polar o-phase (Pca21) Hf$_{0.5}$Zr$_{0.5}$O$_{2}$ (001) film with 6 layers of metal ions and vacuum on both sides, polar axis c, Hf and Zr in alternate planes, 1×2 cell, with 2 × (OH⁻ added on the positive face and H⁺ added on the negative face), doped with 1 Sr for Hf and 1 O vacancy per 53 Å² cell, dopants in the middle layers; r2SCAN+rVV10 (remark: not checked against measurements; the doped film is only metastable); average effective coordination number of Sr: 7.5; average Sr bond length: 2.489 Å; average q$_{Bader}$(Sr): 1.60 e; minimum distance between Sr and the oxygen vacancy: 4.01 Å; mean per-bond change in bond vector at large distances from the dopants: 0.12 Å
polar o-phase (Pca21) ZrO$_{2}$ (100) film with 6 layers of metal ions and vacuum on both sides, polar axis c, 1×2 cell, bare, doped with 1 Sr for Zr and 1 O vacancy per 51 Å² cell, dopants in the middle layers; r2SCAN+rVV10 (remark: not checked against measurements; the doped film is only metastable); average effective coordination number of Sr: 6.2; average Sr bond length: 2.409 Å; average q$_{Bader}$(Sr): 1.59 e; minimum distance between Sr and the oxygen vacancy: 1.89 Å; mean per-bond change in bond vector at large distances from the dopants: 0.12 Å